crystal	symmetry	functional	p-type Fermi surface complexity factor Nv*K* at 10²⁰ cm⁻³ and 600 K
Li₄CaBi₂	R3̄m	Boltzmann transport at a constant relaxation time (r2SCAN's bands fitted to HSE06's, with spin-orbit coupling)	1.6